Computed values

formula & space group & method & excess enthalpy over a mechanical mixture of I$\bar{4}$2d CuGaSe$_2$ and I$\bar{4}$2d CuGaS$_2$ [meV atom⁻¹] \\
\hline
Ga$_2$Cu$_2$Se$_3$S & C2 & LDA & 1.200 \\